DFT results

r2SCAN+rVV10//rev-vdW-DF2 predicts that CH3C(CH)OH* → CH2C(CH)OH* + H* on Ni(111) (remark: the same calculation in rev-vdW-DF2 missed its lab check) has an activation barrier relative to the adsorbed reactant of 0.71 eV.
DFT (r2SCAN) gives layered hexagonal (held flat) ZnO with Cd on 50% of the cation sites (stress-free, one quasi-random Zn24Cd24O48 cell) (remark: not checked against measurements) a unit-cell edge length a of 3.629 Å and a c-axis length of 4.647 Å.